Calculated properties

DFT (PBEsol) predicts that the rhombohedral As₃Cd₄Cs (112̄0) surface [R3̄m, No. 166] (9.0 Å thick) has a specific surface energy of 0.38 J/m2.

optB88-vdW predicts that the pyrite-type silicon diphosphide (001) surface (11.4 Å thick) (remark: doubtful: it includes the strain energy of another functional's geometry) has a specific surface energy of 0.69 J/m2.

rigid-ion Morse (force field) predicts that the monoclinic GeLi₄O₆Si (010) surface [Cm, No. 8] (14.2 Å thick) has a specific surface energy of 0.77 J/m2.

DFT (PBE) predicts that the (010) surface of Pd4Co2Si3 [Amm2] (5.2 Å film) (remark: doubtful: it includes the strain energy of another functional's geometry) has a specific surface energy of 2.00 J/m2.

DFT (PBEsol) predicts that the rhombohedral AlAs₅Ga₂In₂ (112̄0) surface [R3m, No. 160] (6.2 Å thick) has a specific surface energy of 0.64 J/m2.

EAM (force field) gives the (010) surface of Cu2Al5 [P-1] (11.3 Å film) (remark: doubtful) a specific surface energy of 1.25 J/m2.

SevenNet-l3i5 (machine-learned potential) predicts that the δ′-dititanium nitride (110) surface (5.8 Å thick) has a specific surface energy of 1.97 J/m2.

rigid-ion Morse (force field) gives the α-quartz germanium oxide (0001) surface [P3₁21, No. 152] (9.6 Å thick) a specific surface energy of 1.22 J/m2.

DFT (PBE) gives the beta-moly disilicide (112̄0) surface [P6₂22, No. 180] (3.8 Å thick) (remark: doubtful: it includes the strain energy of another functional's geometry) a specific surface energy of 2.11 J/m2.

PW91 gives the rhombohedral germanium(II) telluride (112̄0) surface (6.3 Å thick) a specific surface energy of 0.33 J/m2.

DFT (PBE) gives the orthorhombic Si₂TiZr (100) surface [Pmn2₁, No. 31] (3.7 Å thick) a specific surface energy of 1.88 J/m2.

SevenNet-l3i5 (machine-learned potential) gives the tetragonal Ni₆Se₂Si (100) surface [I4mm, No. 107] (5.3 Å thick) a specific surface energy of 1.09 J/m2.

DFT (PBEsol) predicts that the trigonal GaInP₂ (112̄0) surface [P3m1, No. 156] (6.0 Å thick) has a specific surface energy of 0.69 J/m2.

WC gives the tetragonal Al₂Co (001) surface [I4/mmm, No. 139] (8.3 Å thick) (remark: doubtful: it includes the strain energy of another functional's geometry) a specific surface energy of 1.78 J/m2.

DFT (PBE) predicts that the monoclinic CdMgO₄Zn₂ (010) surface [Cm, No. 8] (8.4 Å thick) has a specific surface energy of 0.86 J/m2.

PET-MAD-S 1.6 (machine-learned potential) gives the hexagonal AlGeSr (112̄0) surface [P6̄m2, No. 187] (8.7 Å thick) a specific surface energy of 0.92 J/m2.